Simulation summary

In₂Ga₃P₄As in Cm by DFT-PBEsol → vL (polycrystal) 5.231 km/s, aggregate shear-wave velocity VS 2.960 km/s, θD from the mean sound velocity 346.7 K
MgZrCo₂ in Fm-3m by EAM (force field) → vL (polycrystal) 5.642 km/s, aggregate shear-wave velocity VS 2.639 km/s, θD from the mean sound velocity 350.7 K
SrMg₅Sn₂O in Cm by DFT-PBEsol → vL (polycrystal) 3.866 km/s, aggregate shear-wave velocity VS 1.587 km/s, θD from the mean sound velocity 193.2 K
double perovskite Ba₂MgMoO₆ by PET-MAD-S 1.6 (machine-learned potential) → vL (polycrystal) 6.209 km/s, aggregate shear-wave velocity VS 3.640 km/s, θD from the mean sound velocity 507.7 K
In₃GaAl₃N₇ in Cm by PET-OMAD-S (machine-learned potential) → vL (polycrystal) 6.891 km/s, aggregate shear-wave velocity VS 3.719 km/s, θD from the mean sound velocity 531.4 K
BaCaAuO₂Cl in P2/m by HISS → vL (polycrystal) 3.745 km/s, aggregate shear-wave velocity VS 1.915 km/s, θD from the mean sound velocity 226.8 K
BaSrIn2P2 in Imma by DFT-PBEsol → vL (polycrystal) 3.699 km/s, aggregate shear-wave velocity VS 2.126 km/s, θD from the mean sound velocity 227.1 K
Y₂CoZn in P4/mmm by DFT-PBEsol → vL (polycrystal) 4.473 km/s, aggregate shear-wave velocity VS 2.421 km/s, θD from the mean sound velocity 296.7 K
Nb₂Pt₂Ag₃Pd₅ in Cm by DFT-PBEsol → vL (polycrystal) 4.851 km/s, aggregate shear-wave velocity VS 2.485 km/s, θD from the mean sound velocity 332.8 K
K₂TiF₅ in Immm by DFT-PBEsol → vL (polycrystal) 4.851 km/s, aggregate shear-wave velocity VS 2.585 km/s, θD from the mean sound velocity 335.7 K
cubic titanium disulfide by MACE-MPA-0 (machine-learned potential) → vL (polycrystal) 4.960 km/s, aggregate shear-wave velocity VS 2.800 km/s, θD from the mean sound velocity 341.3 K [experiment: TiS2 (P-3m1): Debye temperature = 234 K (calorimetric, from T^3 term, counting one atom per mole, low-temperature heat capacity)]
BeZn2CdSeTe3 in Cm by HISS → vL (polycrystal) 3.983 km/s, aggregate shear-wave velocity VS 2.159 km/s, θD from the mean sound velocity 239.5 K
MgHgZn₆S₄Se₄ in Fmm2 by DFT-PBEsol → vL (polycrystal) 4.479 km/s, aggregate shear-wave velocity VS 2.270 km/s, θD from the mean sound velocity 270.9 K
Ca₂Nb₄IrPt₃ in Amm2 by DFT (r2SCAN) (remark: doubtful: it relaxed to a cell whose proportions differ from the given one's by over 8%) → vL (polycrystal) 4.565 km/s, aggregate shear-wave velocity VS 2.236 km/s, θD from the mean sound velocity 270.3 K
In₆Ga₂PtO₈ in Fm-3m by hybrid DFT (HSE06) → vL (polycrystal) 5.457 km/s, aggregate shear-wave velocity VS 2.841 km/s, θD from the mean sound velocity 385.5 K
Mg₃ZrTa₂Zn₃Sn₃ in P-1 by DFT-PBEsol → vL (polycrystal) 4.506 km/s, aggregate shear-wave velocity VS 2.525 km/s, θD from the mean sound velocity 317.8 K